Calculations on Y5SiTe5 (space group C2/m) with Eliashberg theory (on r2SCAN's linear response, with PBEsol's spin-orbit correction) yield a thermodynamic critical field at 0 K of 0 mT.
Calculations on ScTe4 (space group P4/mcc) with derived from Eliashberg theory (on r2SCAN's linear response, with PBEsol's spin-orbit correction) yield a thermodynamic critical field at 0 K of 15 mT.